Calculated properties

According to MACE-MPA-0+D3(BJ) (machine-learned potential), GaB5N4P2 (space group #38) (remark: doubtful: it relaxed to a cell whose proportions differ from the given one's by over 8%) has an atomic volume of 12.0 Å³ per atom. At the HSEsol level, Mn2BiBr (space group P3m1) shows a calculated VBM–CBM gap of 0.36 eV. At the DFT (PBEsol) level, Ca2TiSnO6 (space group #123) (remark: doubtful) shows an electron band mass of 0.63 m_0. According to DFT (PBEsol), SrSi2 (space group #191) (remark: doubtful) has an average DOS within approximately ±0.2 eV of the Fermi level of 0.544 states/eV per atom.